With RPBE//rev-vdW-DF2, we obtain for H2O* → OH* + H* on Ir(111) precovered with 2.9 PF3/nm² (lateral cell area: 1.03 nm²) an activation barrier from the adsorbed reactant of 1.00 eV, a reverse activation barrier from the separately adsorbed products of 0.47 eV and an energy of the transition state less that on the clean surface, both relative to the gas of 0.12 eV. With optB88-vdW//rev-vdW-DF2, we obtain for the reaction Rh(EtCp)* → Rh* + (EtCp)* on Rh(100) (remark: the same calculation in rev-vdW-DF2 missed its lab check; DFT didn't follow the whole path) an activation barrier from the adsorbed reactant of 1.07 eV. With HSE06-D3(BJ)//r²SCAN+rVV10, we obtain for the reaction ZnEt* → Zn* + Et* (further dissociation; following ZnEt2 → ZnEt* + Et*; the grafted Zn is bonded to one O of the surface) on bare monoclinic ZrO2(-111) (lateral cell area of 1.33 nm²) (remark: not checked against measurements) a reaction energy of 2.10 eV. Calculations on the Sc_Ga-Li_Ga associate in wurtzite GaN [P63mc, no. 186] (in the q = -2 charge state) with r²SCAN yield a Bader charge of N (one atom 1.3 Å from the defect's centre) of -1.69 e, a Bader charge of N (one atom 2.1 Å from the defect's centre) of -1.66 e, a Bader charge of N (mean over 2 atoms 2.7 Å from the defect's centre) of -1.68 e, a Bader charge of Ga (mean over 2 atoms 2.8 Å from the defect's centre) of 1.60 e, a Bader charge of N (mean over 2 atoms 3.1 Å from the defect's centre) of -1.65 e and a Bader charge of N (one atom 3.5 Å from the defect's centre) of -1.67 e. With CCSD(T)//ωB97X-D3(BJ), we obtain for the gas-phase ligand exchange NiCl2 + AlH(CH3)2 → NiHCl + Al(CH3)2Cl (remark: not checked against measurements; a large T1 diagnostic) a reaction enthalpy at 298 K of -24.6 kJ/mol. With RPBE on r²SCAN geometries, we obtain for osmium impurity atoms dissolved in cubic ScAl [Pm-3m, no. 221] (rich limits from the elemental reference phases or the onset of spontaneous vacancy formation, neglecting secondary compound phases) (remark: the same calculation in r2SCAN missed its lab check) an equilibrium activation energy of diffusion by Al vacancies, from its most stable site (Sc-rich) of 2.88 eV and an equilibrium activation energy of diffusion by Al vacancies, from its most stable site (Al-rich) of 3.74 eV. With r²SCAN, we obtain for Mn-substituted Si (Fd-3m, dopant site fraction 3.12%, dopant density 1.5×10²¹ cm⁻³) (regularly spaced neutral dopants, constrained to the pristine r2SCAN cell, no SO coupling) (remark: not checked against measurements; its carriers are neither clearly free nor bound; the valence band edge is ill-defined) a calculated mean energy of the lowest majority-spin impurity band in the gap (above the valence band edge) of 0.13 eV, a calculated bottom of the lowest majority-spin impurity band in the gap (above the valence band edge) of -0.09 eV, a calculated top of the lowest majority-spin impurity band in the gap (above the valence band edge) of 0.90 eV, a filling of the lowest majority-spin impurity band in the gap of 79 %, a share on Mn of the lowest majority-spin impurity band in the gap of 35 % and a share on Mn's neighbors of the lowest majority-spin impurity band in the gap of 29 %. Calculations on the nearest metal to an H on metal at an O vacancy holding one H (charge +1) in amorphous indium zinc oxide with an atomic In:Zn ratio of 1:1 with r²SCAN (remark: such values missed their lab check, which had only other elements; a learned potential made the glass; some sites include a lasting rearrangement of the glass) yield a size of the quadrupole coupling C_Q of ¹¹⁵In (mean over 7 sites where that is In) of 207 MHz, a size of the quadrupole coupling C_Q of ¹¹⁵In (lowest of 7 sites where that is In) of 148 MHz, a size of the quadrupole coupling C_Q of ¹¹⁵In (highest of 7 sites where that is In) of 259 MHz, a scatter (1σ) of the size of the quadrupole coupling C_Q of ¹¹⁵In (over 7 sites where that is In) of 44 MHz, a size of the quadrupole coupling C_Q of ¹¹⁵In (mean over the 4 sites where it's bonded to 4 O and 1 H) of 213 MHz and a size of the quadrupole coupling C_Q of ¹¹⁵In (mean over the 3 sites where it's bonded to 5 O and 1 H) of 198 MHz. With r²SCAN+rVV10, we obtain for Mn_5/θ-TaN(0001):NH (1 ML, on the next N sites) (most stable structure located, not reacted with the substrate) (remark: this method missed its lab check; rests on an intact structure that is metastable against reacting with the surface; the program warned about an electronic state; the slab's magnetism may be an artefact; an idealized termination; the flat form isn't level) a binding energy per atom against isolated adatoms (positive if bound) of -0.37 eV, an energy to detach one atom as an isolated adatom of -0.74 eV, a binding energy per atom against free atoms (positive if bound) of 2.26 eV and an energy to split into adsorbed clusters of 3 and 2 atoms of 0.14 eV. Calculations on an O atom (bonded to 1 In and 2 Ga; 2.54 Å from the defect) at an O vacancy holding two H (charge 0; as two H on metals; the missing O was bonded to 2 In and 1 Ga; nearest metals Ga at 1.9 Å, Ga at 2.7 Å, In at 2.9 Å, Ga at 3.2 Å and In at 3.3 Å) in amorphous indium gallium oxide with an atomic In:Ga ratio of 1:2 with r²SCAN (remark: such values missed their lab check; a learned potential made the glass) yield a quadrupole coupling C_Q of ¹⁷O of 6.33 MHz and a field-gradient asymmetry η of 0.16. Calculations on an O vacancy near the interface of SiO2 on a Si0.5Ge0.5(001) layer strained to the Si lattice (0.9 Å into the Si0.5Ge0.5 from interface 1, total charge 0, reaction: Si-Si + H2O → Si-OH + H-Si) with r²SCAN (remark: one path at one site in one model; the bonds that change differ from those named; the reactants have a lower arrangement; only H's modes are counted, with one too many at the saddle; not checked against measurements) yield a zero-point correction to the forward barrier (with hydrogen) of -0.055 eV, a zero-point correction to the forward barrier (with deuterium) of -0.039 eV, a zero-point correction to the reverse barrier (with hydrogen) of 0.051 eV, a zero-point correction to the reverse barrier (with deuterium) of 0.036 eV, a zero-point correction to the reaction energy (with hydrogen) of -0.105 eV and a zero-point correction to the reaction energy (with deuterium) of -0.075 eV. With RPBE//r²SCAN+rVV10, we obtain for the etch step (*O)Si(OH)3 + H2O(g) + NH3(g) → *OH + NH3(g) + Si(OH)4(g) (H2O breaking the last Si-O back bond, with NH3 as the proton's relay; once the site has reacted with 2 H2O) on a-SiO2 with 4.1 surface OH sites per nm² (at the Si atom initially coordinated to four O atoms at 1.60, 1.61, 1.63 and 1.64 Å, breaking the 1.63 Å bond, 1.45 nm² supercell) (remark: r2SCAN+rVV10 missed its lab check on barriers; a higher saddle may lie on the way; one patch of a glass that a learned potential made; one site of one small amorphous model; the reference surface relaxed to a lower form; the surface is metastable, as it has a lower form) an activation barrier (from the adsorbed state) of 1.28 eV, a transition-state energy (relative to the separated reactants) of 0.52 eV, a reverse barrier (from an intermediate) of 1.20 eV and an overall barrier (largest rise from any state to a later one, desorption included) of 1.28 eV.